* C2H7N3Se2 (P-1): rVV10 volume per atom 10.7 Å³/atom
* Li₂MgI₄ (P-1, no. 2): r2SCAN volume per atom 30.6 Å³/atom
* ordered AlP₀.₂As₀.₈ (R-3m, no. 166): r2SCAN volume per atom 17.7 Å³/atom
* Y₆MoO₁₂ (R-3, no. 148): r2SCAN volume per atom 13.5 Å³/atom